[r2SCAN meta-GGA] tetragonal Mg2CdHgTe4 (I-4, tetragonal), +3% biaxial strain in the (001) plane, other dimensions held: hole effective mass m_h* harmonically averaged over directions = 0.320 m0, total energy per atom referenced to zero strain = 14.70 meV per atom, mean in-plane stress (negative in compression) = 2.186 GPa
[HSE06 hybrid DFT] monoclinic Cu2SrCaMg2Si2N6 (C2, monoclinic) (remark: doubtful): hole effective mass m_h* harmonically averaged over directions = 7.748 m0